{"compound": "zinc-blende GaAs", "space_group": "F-43m", "system": "Ga on As's site next to N on As's site, charge +1, spin 1/2, about C1 symmetry, nucleus: As with 4 Ga at 2.44 to 2.54 Å, 3.83 Å from the atom with the most spin", "method": "HSE06", "remark": "the isotropic part lacks core polarization; in a test radical the isotropic part was over 25% off the all-electron value", "arsenic-75 hyperfine tensor eigenvalue with the smallest absolute value [MHz]": 25.7, "arsenic-75 hyperfine tensor eigenvalue with the middle absolute value [MHz]": 27.6, "principal HFCC A(⁷⁵As), greatest in magnitude [MHz]": 86.8}